Computed values

KNa2PO4 (Pna21, No. 33)
functional: DFT-PBEsol
bulk modulus K: 41 GPa